With PBEsol, we obtain for MnCdSe<sub>2</sub> (space group P-3m1, trigonal) (remark: not the ground state) a volume per atom of 21 Å³ per atom. With optB86b-vdW, we obtain for VPt3Se8 (space group P-3m1) (-1% uniaxial strain along [1-100]) a magnetic moment per atom of 0.1 μB/atom. Calculations on ordered GaAs<sub>0.75</sub>Sb<sub>0.25</sub> (space group Cm, monoclinic) (+1% biaxial strain in the (001) plane) with PET-OMat-S (machine-learned potential) yield a strain energy of 1.669 meV/atom and an average in-plane stress (σ<sub>xx</sub> + σ<sub>yy</sub>)/2 (tensile > 0) of 1.035 GPa. With SevenNet-0 (machine-learned potential), we obtain for PtMgO<sub>2</sub> (space group R-3m, rhombohedral) (+2% uniaxial strain along [11-20]) a volume per atom of 12 Å³ per atom.